Simulation summary

* ordered W0.5Mo0.5Al [Pm], constrained to the WMoNi2 lattice: TM computed bandgap energy 0.00 eV
* TiO2 [Pnma]: AM05 computed bandgap energy 2.45 eV; vs lab value: TiO2 (phase not stated): band gap = 3.2 eV (bulk)
* rock salt lead monoselenide, +4.5% [110]/[001] shear strain: HSE06 computed bandgap energy 0.47 eV; vs lab value: unstrained PbSe (Fm-3m): band gap = 0.27 eV (approximate)
* barium hexafluoronickelate(IV) (BaNiF6) [R-3m], uniaxial ε_[1-100] = +2%, ε⊥ = 0: PBEsol computed bandgap energy 1.40 eV
* H2InI3Br2 [P1]: r²SCAN+D3(BJ) computed bandgap energy 2.79 eV
* Nb2Pd [P4/nmm]: HSE06 computed bandgap energy 0.00 eV
* Sc3Zr [P4/mmm]: HSE06 computed bandgap energy 0.00 eV
* magnesium monosulfide (MgS) [P4_2/mnm], biaxially strained by +1% in the (110) plane: HSE06 computed bandgap energy 4.36 eV